First-principles data

* cubic RbTcF6 (Fm-3m, cubic), (110) biaxial strain, ε = +3%: BEEF-vdW (remark: doubtful: the average over energy may be far from the value at the Fermi level itself, and can even change the other way) density of states within about 0.2 eV of the Fermi level 2.077 states/eV per atom